Compound  Space group  Case  Functional  Remark  Result
SrVCoP2  I-4m2  -  r2SCAN+rVV10  -  density of states N(E) averaged over approximately E<sub>F</sub> ± 0.4 eV 0.591 states/eV per atom; DOS spin polarization near E<sub>F</sub> -11.62 %; largest local magnetic moment (spin contribution) 1.241 μB
trigonal Ge<sub>3</sub>Si<sub>2</sub>C  P3m1  neutral antisite germanium on the carbon sublattice (GeC), 54-atom cell  DFT-PBEsol  -  density of states N(E) averaged over approximately E<sub>F</sub> ± 0.4 eV 0.135 states/eV per atom
α-Sn  -  substitutional selenium (SeSn), 1 in 32  DFT-PBEsol  -  substitution energy 0.51 eV
tetragonal YCo<sub>2</sub>BGe  I4mm  -  DFT-PBEsol  -  bulk modulus B<sub>0</sub> 145 GPa
trigonal GaAlNP  P3m1  (11-20)-oriented surface, 5.2 Å film  PET-OMat-S (machine-learned potential)  -  surface energy per unit area 0.62 J/m²
hexagonal Nb<sub>3</sub>MnSe<sub>6</sub>  P6<sub>3</sub>22  substitutional titanium on the niobium site (TiNb) (site 2 of 2), 1 in 12  DFT-HSE06  doubtful: it includes the strain energy of another functional's geometry  substitution energy 0.00 eV
tetragonal MgY<sub>2</sub>ScC  P4/mmm  -  DFT (LDA)  -  density of states N(E) averaged over approximately E<sub>F</sub> ± 0.4 eV 0.950 states/eV per atom
In3Al2N2P3  Imm2  (100) surface, 7.5 Å film  DFT-HSE06  -  calculated E<sub>g</sub> 1.30 eV
tetragonal HfIrGa<sub>5</sub>  P4/mmm  -  LAK  -  formation enthalpy -0.44 eV atom⁻¹
rhombohedral Be<sub>2</sub>CdZn<sub>2</sub>Se<sub>5</sub>  R3m  neutral beryllium self-interstitial (Be<sub>i</sub>), 40-atom cell, from the pure elements  r2SCAN+SOC  doubtful: it includes the strain energy of another functional's geometry  formation energy E<sub>f</sub> 2.38 eV
Na3AgAu2C6  C2/m  -  PET-OMat-S (machine-learned potential)  -  polycrystalline transverse sound velocity 2.158 km s⁻¹; θ<sub>D</sub>^el 268.9 K
tetragonal LaAg<sub>2</sub>SnGe  I4mm  -  DFT-PBEsol  without LO-TO splitting  ω<sub>max</sub>(Γ) 226 cm-1
rhombohedral Co<sub>2</sub>Cu<sub>2</sub>Al  R-3m  substitutional gallium on the aluminum site (GaAl), 1 in 7  DFT-r2SCAN  doubtful: the cells may be in different spin or electronic states, so their differences needn't come from the stated change  density of states N(E) averaged over approximately E<sub>F</sub> ± 0.4 eV 0.586 states/eV per atom; total spin moment m<sub>s</sub> of the cell 21.73 μB
tetragonal Ti<sub>3</sub>MoRu<sub>2</sub>  P4/mmm  substitutional iron on the ruthenium site (FeRu), 1 in 8  PET-OMat-S (machine-learned potential)  -  substitution energy 0.83 eV
orthorhombic LiMgInO<sub>3</sub>  Imm2  -  PBEsol+D3(BJ)  doubtful  hole effective mass (harmonic mean over directions) 1.148 m₀
orthorhombic BeZn<sub>2</sub>S<sub>3</sub>  Imm2  -  r2SCAN+D4  -  calculated largest gap near E<sub>F</sub> 3.499 eV; calculated occupied-unoccupied gap 3.499 eV
monoclinic WMo<sub>3</sub>S<sub>3</sub>Te<sub>5</sub>  Pm  neutral molybdenum vacancy defect (VMo) (site 3 of 3), 24-atom cell, from the pure elements  PET-MAD-S 1.6 (machine-learned potential)  doubtful: it includes the strain energy of another functional's geometry  formation energy E<sub>f</sub> 3.87 eV
tetragonal Nb<sub>5</sub>IrRh<sub>4</sub>  P4/mmm  -  DFT-HSE06  -  density of states N(E) averaged over approximately E<sub>F</sub> ± 0.2 eV 0.684 states/eV per atom
monoclinic CaCrF<sub>5</sub>  C2/c  substitutional lutetium on the calcium site (LuCa), 1 in 4  OFR2  doubtful: it includes the strain energy of another functional's geometry  substitution energy -0.25 eV
monoclinic MnCoPt<sub>2</sub>Ni<sub>2</sub>  P2/m  (001)-oriented surface, 6.3 Å film  DFT-PBEsol  -  surface energy per unit area 1.64 J/m²
monoclinic Zn<sub>3</sub>Cd<sub>5</sub>Hg<sub>2</sub>Se<sub>2</sub>Te<sub>8</sub>  Pm  -  r2SCAN0  doubtful: it includes the strain energy of another functional's geometry  mixing enthalpy with respect to R3m Cd<sub>4</sub>HgSeTe<sub>4</sub> and R3m Zn<sub>4</sub>HgSeTe<sub>4</sub> 11.61 meV atom⁻¹
Mg2Zn3Se5  I-4m2  (100) surface, 4.1 Å film  r2SCAN+D3(BJ)-ATM  -  electron affinity (EA) 3.24 eV
monoclinic Ti<sub>8</sub>C<sub>3</sub>N<sub>2</sub>  C2/m  -  r2SCAN+D3(BJ)-ATM  -  volume 11.9 Å³ per atom
rhombohedral In<sub>2</sub>Ga<sub>2</sub>N<sub>3</sub>As  R3m  neutral nitrogen vacancy defect (VN) (next to 1 Ga and 3 In), 32-atom cell, from the pure elements  PET-MAD-S 1.6 (machine-learned potential)  -  formation energy E<sub>f</sub> 1.78 eV
2H-MoS<sub>2</sub>  P6<sub>3</sub>/mmc  substitutional sodium on the molybdenum site (NaMo), 1 in 18  r2SCAN+rVV10  -  substitution energy 5.65 eV
tetragonal Hf<sub>2</sub>Ga<sub>5</sub>  P4/mbm  (100)-oriented surface, 9.3 Å film  DFT-PBEsol  -  electron work function 4.01 eV
monoclinic InAu<sub>2</sub>SnBi  C2/m  (010)-oriented surface, 4.4 Å film  DFT-HSE06  doubtful  density of states N(E) averaged over approximately E<sub>F</sub> ± 0.2 eV 0.342 states/eV per atom
Cu3SbTe4  Pmn21  Sn substituting for Sb, 1 in 4  DFT-HSE06  -  density of states N(E) averaged over approximately E<sub>F</sub> ± 0.4 eV 0.202 states/eV per atom
HfSnTe4  Cmc21  neutral Xe interstitial, 36-atom cell, from the pure elements  r2SCAN+D3(BJ)  -  formation energy E<sub>f</sub> 3.12 eV
Au  I4/mmm  -  r2SCAN+SOC  -  density of states N(E) averaged over approximately E<sub>F</sub> ± 0.4 eV 0.280 states/eV per atom
trigonal Zr<sub>6</sub>AuBi<sub>2</sub>  P31m  substitutional scandium on the zirconium site (ScZr) (11-fold site), 1 in 18  DFT-PBEsol  -  density of states N(E) averaged over approximately E<sub>F</sub> ± 0.4 eV 0.763 states/eV per atom
monoclinic PdCo<sub>3</sub>SiGe<sub>3</sub>  Cm  (010)-oriented surface, 3.6 Å film  DFT-HSE06  -  calculated E<sub>g</sub> 0.00 eV